Calculated properties

HSE06 ΔSCF on r2SCAN geometries run on ZB AsGa, C_As-Te_As associate, charge 0, atom: Ga with 1 C at 2.02 Å, 2 As at 2.49 Å and 1 Te at 2.76 Å, 2.0 Å from the defect (remark: such values missed their lab check, which had only other elements; one k-point can split like atoms by about 0.3 eV) finished: Ga 2p binding energy shift with respect to the pristine bulk = 0.15 eV
RPBE run on interstitial O at the Σ3 (112)[11̄0] symmetric tilt grain boundary in NiAl with the CsCl structure, 1 solute atom per 0.80 nm² (remark: not checked against measurements) finished: ΔW_sep per solute atom (Rice-Wang), as-cleaved solute site, negative for embrittlement = -1.81 eV
PBEsol ΔSCF on r2SCAN+rVV10 geometries run on Si₃N₄ (amorphous, 4.3 NH₂ + 4.3 NH per nm²), C atom (in a molecule with no bond to the surface; bonded to 3 H and O) of intact adsorbed MeOH, adsorption density 0.86 nm⁻² (remark: not checked against measurements; one small patch, and a learned potential made the glass; the surface is metastable, as it has a lower form) finished: C 1s CLS (reference: C bonded to 3 H and O in gas-phase MeOH) = -1.96 eV
r2SCAN + harmonic transition-state theory run on additional F atom in a-Ru₃₇Ta₃₇N₂₆, without quantum tunnelling, averaged across cells (remark: not checked against measurements; mostly host atoms move at a saddle, so the prefactor is poor; a most stable site has a host atom moved to another place, and a lower one may have been missed; for H in metallic glasses such barriers are mostly above the measured ones; a learned potential made the glass; may be off by several orders of magnitude) finished: log₁₀[D(25 °C)/(m²/s)] = -56.0, log₁₀[D(100 °C)/(m²/s)] = -46.0, log₁₀[D(400 °C)/(m²/s)] = -28.5
LAK on r2SCAN geometries run on hexagonal GaN (P63mc) with Sn substituting for 6.25% of the N atoms (2.7×10²¹ cm⁻³), periodic dopants in charge state q = 0, undoped lattice parameters from r2SCAN, w/o SOC (remark: not checked against measurements) finished: theoretical average energy of the spin-majority Sn p gap state, referenced to the valence-band maximum = 1.22 eV, theoretical majority-spin Sn p in-gap band minimum relative to the VBM = 0.62 eV, theoretical upper edge of the majority-spin tin p level in the band gap above the valence-band maximum = 1.66 eV, fractional occupation of the in-gap Sn p level in the majority spin channel = 100 %, fraction of the majority-spin Sn p in-gap state localized on Sn = 36 %
RPBE on rescaled r2SCAN geometries run on trigonal Al₃Ni₂ (P3̄m1), one F atom captured by the Al monovacancy, lowest of the inequivalent Al sites, F coordinated by 2 Al, one Ni atom relocated from its own site to an Al site, vacancy formation included, F from F₂ gas, removed Al referenced to the pure element (remark: not checked against measurements) finished: solution energy without ZPE correction = -0.04 eV, ZPE-corrected solution energy (ZPE from r2SCAN) = -0.02 eV
RPBE//rev-vdW-DF2 run on adsorbed CH₃CHI on Ru(0001) (cyclopentadienyl precoverage 1.9 nm⁻²), supercell area of 1.59 nm² (remark: the same calculation in rev-vdW-DF2 missed its lab check on clean surfaces; an adsorbed state may be short-lived; the clean surface's cell may differ in width) finished: change in adsorbate binding energy from the clean surface (positive = weakened, negative = strengthened) = 0.16 eV
r2SCAN run on amorphous In-Ga mixed oxide with a molar In-to-Ga ratio of 1:1, O atom (bonded to 2 In and 1 Ga; 1.66 Å from the defect) at interstitial H (charge +1; as a hydroxyl; nearest metals In at 2.4 Å, Ga at 2.4 Å, Ga at 2.5 Å, In at 2.6 Å and In at 3.8 Å) (remark: such values missed their lab check; a learned potential made the glass; the sign means little, as η is near 1) finished: oxygen-17 quadrupolar coupling C_Q = -4.00 MHz, EFG tensor asymmetry = 0.95